Task: estimate the rev-vdW-DF2 result for TiI4 on clean Rh(111) (1.01 intact molecules per nm²) (remark: partly dissociated, with a bond stretched by over 18%; at best metastable, as a reacted form is lower in r2SCAN+rVV10).
Answer: length of the shortest adsorbate-to-surface Ti-Rh bond 2.22 Å